1. Rh2Ra3H12 [P-3m1, no. 164]: r²SCAN electron DOS mass mde 2.6 m0, Nc at room temperature 1.1e+20 cm⁻³, ΔE to next CB 0.84 eV, hole effective mass 8.6 m0, hole DOS effective mass 14 m0, effective DOS Nv (T = 300 K) 1.3e+21 cm⁻³